First-principles data

Formula	Symmetry	System	Theory	Remark	Result	expt.
CaCu3V4O12	R-3	-	r2SCAN+U	-	bulk modulus 226 GPa	-
ordered Ga$_{0.25}$Al$_{0.75}$As	P3m1	-	HSE06	-	calculated band gap 1.93 eV	Ga0.25Al0.75As (alloy, F-43m): band gap 2.0 eV (300 K, indirect, Schottky barrier photoresponse)
rutile ZnF2	P42/mnm	temperature: 300	Boltzmann equation in PET-MAD, on a structure that the potential relaxed and DFT didn't	-	share of the lattice thermal conductivity that is tunnelling between modes at 300 K by the Boltzmann equation in a learned potential 5.49 %; share of the heat-carrying phonons' scattering that is by four-phonon collisions at 300 K by the Boltzmann equation in a learned potential 12.1 %; free path beyond which half of the heat is carried at 300 K by the Boltzmann equation in a learned potential 10.5 nm; lattice thermal conductivity along a at 300 K by the Boltzmann equation in a learned potential 6.54 W/(m K); lattice thermal conductivity along b at 300 K by the Boltzmann equation in a learned potential 6.54 W/(m K); lattice thermal conductivity along c at 300 K by the Boltzmann equation in a learned potential 8.77 W/(m K)	-
Sr$_{2}$Sn intermetallic	Pnma	temperature: 300	r2SCAN	-	lattice thermal conductivity along c at 300 K by the Boltzmann equation in r2SCAN 1.07 W/(m K)	-
Ti5FeOs2O	P4/mmm	-	r2SCAN	-	volume 13.5 Å³/atom	-
vanadium oxide (VO$_{2}$)	I4/m	-	r2SCAN	-	formation energy -2.56 eV/atom	VO2 (P21/c): formation enthalpy -2.472 eV/atom (298 K)
lanthanum copper oxide (LaCuO$_{2}$)	P6$_{3}$/mmc	temperature: 300	Boltzmann equation in the hybrid HSE06	-	mean lattice thermal conductivity in HSE06 at 300 K 15.5 W/(m K); lattice thermal conductivity in its worst direction at 300 K by the Boltzmann equation in HSE06 13.55 W/(m K); ratio of the best direction's lattice thermal conductivity to the worst's at 300 K by the Boltzmann equation in HSE06 1.44; mean width of the phonons, as a share of their frequency, at 300 K by the Boltzmann equation in HSE06 2.57 %; share of the lattice thermal conductivity that is tunnelling between modes at 300 K by the Boltzmann equation in HSE06 0.92 %	-
rubidium hafnium sulfide (Rb$_{8}$HfS$_{4}$)	F-43m	-	r2SCAN+rVV10	-	transmittance of daylight through a film 200 nm thick 9 %; plasmonic quality −ε1/ε2 at 555 nm 0.00; reflectance at 555 nm 8 %; contrast of the reflectance between polarisations at 555 nm 0 points	-
(021)-oriented GeSiB$_{5}$ surface	C2	-	r2SCAN+rVV10	may be polar	surface energy 2.66 J/m2	-
CaB$_{2}$O$_{4}$-I	-	temperature: 300	Boltzmann equation in PET-MAD, on a structure that the potential relaxed and DFT didn't	-	share of the lattice thermal conductivity that is tunnelling between modes at 300 K by the Boltzmann equation in a learned potential 10.50 %; share of the heat-carrying phonons' scattering that is by four-phonon collisions at 300 K by the Boltzmann equation in a learned potential 15.9 %; free path beyond which half of the heat is carried at 300 K by the Boltzmann equation in a learned potential 5.1 nm; lattice thermal conductivity along a at 300 K by the Boltzmann equation in a learned potential 2.66 W/(m K); lattice thermal conductivity along b at 300 K by the Boltzmann equation in a learned potential 8.39 W/(m K); lattice thermal conductivity along c at 300 K by the Boltzmann equation in a learned potential 2.12 W/(m K)	-
Y$_{3}$Zn$_{2}$Al$_{2}$Ge$_{4}$As	P2/m	-	r2SCAN, with independent particles	-	film's extinction coefficient k at 365 nm 2.66; film's refractive index n at 365 nm 3.34	-
MnCoAl$_{2}$ intermetallic	P4/mmm	-	r2SCAN	-	volume 12.4 Å³/atom	-